Computed values

transition-state theory on optB88-vdW//r²SCAN+rVV10 predicts that the reaction O-H* + MoO2Cl2 → O-MoO2Cl* + HCl at a full inhibitor layer of aniline (bound by aniline + OH* → C6H6N* + H2O; 3.4 per nm²) on amorphous SiO2 with 4.1 OH/nm² (1.45 nm² supercell, gas pressure 10 Pa) (remark: not checked against measurements; one patch of a glass that a learned potential made; the slab has a lower form; with estimated vibrations) has an Arrhenius activation energy of the reaction from the adsorbed state at 400 °C of 1.76 eV, a log10 of the first-order rate constant for reaction of the adsorbed species, in s⁻¹, at 400 °C of -0.8, a decadic logarithm of the reverse reaction rate constant, k in s⁻¹, at 400 °C of 3.4 and a log10 of the reaction probability at 400 °C of -13.1.
transition-state theory on r²SCAN+rVV10 predicts that the reaction N-H* + Ru(dmpd)2 → N-Ru(dmpd)* + Hdmpd (Ru(dmpd)2 = bis(2,4-dimethylpentadienyl)ruthenium) at a full inhibitor layer of acetic acid (bound by AcOH + NH2* → C2H3O2* + NH3; 4.3 per nm²), less one molecule per cell, on amorphous Si3N4 with surface densities of 4.3 NH2 and 4.3 NH per nm² (1.16 nm² supercell, gas pressure 10 Pa) (remark: not checked against measurements; a spectator ligand has slipped on or left its metal; its edge-sharing tetrahedra may be unusually reactive; one patch of a glass that a learned potential made; the slab has a lower form; with estimated vibrations) has an Arrhenius activation energy of the reaction from the adsorbed state at 250 °C of 2.97 eV, a log₁₀ of the Arrhenius prefactor for the surface reaction starting from the adsorbed state, in s⁻¹, at 250 °C of 12.9, a log10 of the first-order rate constant for reaction of the adsorbed species, in s⁻¹, at 250 °C of -15.7, a decadic logarithm of the reverse reaction rate constant, k in s⁻¹, at 250 °C of 3.4 and a log10 of the reaction probability at 250 °C of -27.2.
transition-state theory on optB88-vdW//r²SCAN+rVV10 predicts that the reaction O-H* + Ru(C6H6)(chd) → O-Ru(C6H6)(chd·H)* (Ru(C6H6)(chd) = (benzene)(1,3-cyclohexadiene)ruthenium) on amorphous HfO2 with 6.7 OH/nm² (1.19 nm² supercell, gas pressure 10 Pa) (remark: r2SCAN+rVV10 missed its lab check on sticking probabilities; a lower path may exist; one patch of a glass that a learned potential made) has an Arrhenius activation energy of the reaction from the adsorbed state at 250 °C of 1.15 eV, a log10 of the first-order rate constant for reaction of the adsorbed species, in s⁻¹, at 250 °C of 0.4, a decadic logarithm of the reverse reaction rate constant, k in s⁻¹, at 250 °C of 6.7 and a log10(forward TOF / s⁻¹) at 250 °C, without the back reaction of -1.3.
transition-state theory on rev-vdW-DF2//r²SCAN+rVV10 gives the reaction O-H* + MoOCl4 → O-MoOCl3* + HCl at a full inhibitor layer of acetic acid (bound by AcOH + OH* → C2H3O2* + H2O; 5.4 per nm²) on amorphous Al2O3 with 7.2 OH per nm² (1.11 nm² cell, gas at 10 Pa) (remark: not checked against measurements; one patch of a glass that a learned potential made; the reference layer relaxed to a lower form; the slab has a lower form; with estimated vibrations) an Arrhenius activation energy of the reaction from the adsorbed state at 400 °C of 2.89 eV, a log10 of the first-order rate constant for reaction of the adsorbed species, in s⁻¹, at 400 °C of -8.4, a decadic logarithm of the reverse reaction rate constant, k in s⁻¹, at 400 °C of 2.2, an Arrhenius activation energy for desorption of the gaseous product at 400 °C of 0.21 eV, a lg(k_des/s⁻¹) for gaseous product desorption, T = 400 °C of 12.7 and a log10 of the reaction probability at 400 °C of -21.1.
transition-state theory on rev-vdW-DF2//r²SCAN+rVV10 predicts that the reaction AlMe2(OiPr) → AlMe(OiPr)* + Me* (AlMe2(OiPr) = isopropoxodimethylaluminium) at a full inhibitor layer of (dimethylamino)trimethylsilane (bound by SiMe3(NMe2) → SiC5H14N* + ½ H2; 1.9 per nm²) on clean Ru(0001) (1.57 nm² supercell, gas pressure 10 Pa) (remark: not checked against measurements; from a constrained structure, not a true saddle; the inhibitors move aside, over an unknown barrier; the top may be a constrained point on the way into the layer; with estimated vibrations) has an Arrhenius activation energy of the reaction from the adsorbed state at 250 °C of 1.19 eV, a log10 of the first-order rate constant for reaction of the adsorbed species, in s⁻¹, at 250 °C of 1.6, a decadic logarithm of the reverse reaction rate constant, k in s⁻¹, at 250 °C of -0.7 and a log10(forward TOF / s⁻¹) at 250 °C, without the back reaction of -5.7.
transition-state theory on rev-vdW-DF2//r²SCAN+rVV10 predicts that the reaction InMe3 → C3H8In* + H* (by C-H scission, on the surface's metal atoms; InMe3 = trimethylindium) on bare TiN(100) (1.16 nm² cell, gas at 10 Pa) (remark: this method missed its lab check on sticking probabilities; with estimated vibrations) has an Arrhenius activation energy of the reaction from the adsorbed state at 250 °C of 1.67 eV, a log10 of the first-order rate constant for reaction of the adsorbed species, in s⁻¹, at 250 °C of -3.7, a decadic logarithm of the reverse reaction rate constant, k in s⁻¹, at 250 °C of 6.5 and a log10 of the reaction probability at 250 °C of -11.8.
transition-state theory on optB88-vdW//r²SCAN+rVV10 predicts that the reaction Hf(NMe2)4 → C8H23HfN4* + H* (by C-H scission; Hf(NMe2)4 = tetrakis(dimethylamido)hafnium) at a full inhibitor layer of aniline (bound by aniline → C6H6N* + ½ H2; 2.6 per nm²), less one molecule per cell, on clean Mo(110) (1.54 nm² supercell, gas pressure 10 Pa) (remark: not checked against measurements; with estimated vibrations) has an Arrhenius activation energy of the reaction from the adsorbed state at 250 °C of 0.40 eV, a log10 of the first-order rate constant for reaction of the adsorbed species, in s⁻¹, at 250 °C of 5.3, a decadic logarithm of the reverse reaction rate constant, k in s⁻¹, at 250 °C of 1.7 and a log10 of the reaction probability at 250 °C of -3.8.
transition-state theory on rev-vdW-DF2//r²SCAN+rVV10 gives the reaction Ru(EtCp)2 → C14H17Ru* + H* (by C-H scission; Ru(EtCp)2 = bis(ethylcyclopentadienyl)ruthenium) at a full inhibitor layer of butanal (bound by butanal → C4H7O* + ½ H2; 4.0 per nm²) on clean W(110) (1.48 nm² supercell, gas pressure 10 Pa) (remark: not checked against measurements; with estimated vibrations) an Arrhenius activation energy of the reaction from the adsorbed state at 250 °C of 1.89 eV, a log10 of the first-order rate constant for reaction of the adsorbed species, in s⁻¹, at 250 °C of -5.6, a decadic logarithm of the reverse reaction rate constant, k in s⁻¹, at 250 °C of 6.6 and a log10 of the reaction probability at 250 °C of -19.4.
transition-state theory on HSE06-D3(BJ)//r²SCAN+rVV10 gives the reaction Ru(tmm)(CO)3 → Ru(tmm)(CO)2* + CO (Ru(tmm)(CO)3 = tricarbonyl(trimethylenemethane)ruthenium) at a full inhibitor layer of acetylacetone (enol) (bound by Hacac + OH* → C5H7O2* + H2O; 3.0 per nm²), less one molecule per cell, on hydroxylated monoclinic ZrO2(-111), with 4.5 bridging OH per nm² (1.33 nm² cell, gas at 10 Pa) (remark: not checked against measurements; a spectator ligand has slipped on or left its metal; the reference layer relaxed to a lower form; with estimated vibrations) an Arrhenius activation energy of the reaction from the adsorbed state at 250 °C of 2.02 eV, a log10 of the first-order rate constant for reaction of the adsorbed species, in s⁻¹, at 250 °C of -6.6, a decadic logarithm of the reverse reaction rate constant, k in s⁻¹, at 250 °C of 9.2 and a log10 of the reaction probability at 250 °C of -18.8.